Simulation summary

gaseous C2F6 (name: hexafluoroethane) was studied in binary-encounter-Bethe (BEB) theory on G0W0 levels//ωB97X-D3(BJ) (remark: not checked against measurements), where its electron-impact total ionization cross section (TICS) at 200 eV equals 8.98 Å², its electron-impact total ionization cross section (TICS) at 500 eV equals 6.09 Å² and its electron-impact total ionization cross section (TICS) at 1000 eV equals 3.92 Å².

Within binary-encounter-Bethe (BEB) theory on G0W0 levels//ωB97X-D3(BJ), gaseous WF5(OH) (name: pentafluoro(hydroxo)tungsten) (remark: not checked against measurements) is found to have an electron-impact total ionization cross section (TICS) at 200 eV of 10.7 Å², an electron-impact total ionization cross section (TICS) at 500 eV of 7.12 Å² and an electron-impact total ionization cross section (TICS) at 1000 eV of 4.54 Å².